DFT results

crystal  space group  theory  result
Rb4Na2BiSb  P-6m2  r²SCAN+rVV10  mean Bader basin volume (Rb) 34.2 Å³; mean Bader basin volume (Na) 14.8 Å³; mean Bader basin volume (Bi) 82.3 Å³; mean Bader basin volume (Sb) 79.8 Å³
Au3GeBi  Imma  DFT (r2SCAN)  mean Bader basin volume (Au) 22.0 Å³; mean Bader basin volume (Ge) 16.6 Å³; mean Bader basin volume (Bi) 26.4 Å³
LaZnAsO  R-3m  DFT (r2SCAN)  mean Bader basin volume (La) 20.2 Å³; mean Bader basin volume (Zn) 14.7 Å³; mean Bader basin volume (As) 27.7 Å³; mean Bader basin volume (O) 15.4 Å³
Sc2MgHfRh4  R-3m  DFT (r2SCAN)  mean Bader basin volume (Sc) 9.9 Å³; mean Bader basin volume (Mg) 5.5 Å³; mean Bader basin volume (Hf) 12.9 Å³; mean Bader basin volume (Rh) 23.0 Å³
SrCa2Pd6Pt3  R-3m  DFT (r2SCAN)  mean Bader basin volume (Sr) 17.3 Å³; mean Bader basin volume (Ca) 13.3 Å³; mean Bader basin volume (Pd) 19.3 Å³; mean Bader basin volume (Pt) 21.2 Å³
C10H18OS4  P2_1  r²SCAN+rVV10  mean Bader basin volume (C) 8.5 Å³; mean Bader basin volume (H) 6.1 Å³; mean Bader basin volume (O) 17.4 Å³; mean Bader basin volume (S) 26.7 Å³
Ti3NbC2P2  P3m1  DFT (r2SCAN)  mean Bader basin volume (Ti) 8.7 Å³; mean Bader basin volume (Nb) 12.0 Å³; mean Bader basin volume (C) 13.2 Å³; mean Bader basin volume (P) 19.1 Å³
C12H14Cu3I3N4S  P-1  r²SCAN+rVV10  mean Bader basin volume (Cu) 14.4 Å³; mean Bader basin volume (C) 9.3 Å³; mean Bader basin volume (N) 13.7 Å³; mean Bader basin volume (H) 6.6 Å³; mean Bader basin volume (S) 22.4 Å³; mean Bader basin volume (I) 45.0 Å³